Simulation summary

Q: What does DFT (PBEsol) give for HfTiGa4Al6 [I-42m] (remark: doubtful: the cell and its end members may not have kept one structure)?
A: The energy relative to the composition-weighted average of HfGa2Al3 and TiGa2Al3 in their P-4m2 forms is 5.652 meV per atom.